First-principles data

DFT-LDA gives polar orthorhombic (Pca21) ZrO2 with Sc on 12.5% of the cation sites and compensating vacancies on 3.12% of the O sites ((001) film at 0% biaxial strain, one quasi-random Zr28Sc4O62 cell, single domain, axis 1 the long one and 3 along the polarization as counted from fluorite) (remark: not checked against measurements; the polar phase is strongly distorted) a piezoelectric stress coefficient e31 of 4.02 C/m2, a piezoelectric stress coefficient e32 of -1.13 C/m2, a piezoelectric stress coefficient e15 of 0.40 C/m2 and a piezoelectric stress coefficient e24 of 1.28 C/m2.